First-principles data

According to r2SCAN+rVV10, Pd3Sn2Se2 in R-3m, No. 166 has a ΔHf of -0.41 eV/atom.

At the r2SCAN meta-GGA level, Y8O11 in P212121, No. 19 (no spin) shows a ΔHf of -3.71 eV/atom.